Calculated properties

Within r2SCAN+rVV10, tetragonal In1 Nd2 Ni2 (space group P4/mbm) is found to have a shear modulus of 34 GPa and a Young's modulus of 89 GPa.

tetragonal Cu1 Sb2 Sm1 (space group P4/nmm) was studied in GGA-PBEsol, where its shear modulus equals 36 GPa and its Young's modulus equals 94 GPa.

Na2SO4 (space group Pnma) was studied in r2SCAN+rVV10, where its shear modulus equals 27 GPa and its Young's modulus equals 68 GPa. Experimentally, Na2SO4 (thenardite, Fddd) has a shear modulus of 22.3 GPa (single crystal, 298 K, isotropic average).

rhombohedral Re3 Sc2 Ti1 (space group R3̄m) was studied in r2SCAN meta-GGA, where its shear modulus equals 59 GPa and its Young's modulus equals 159 GPa.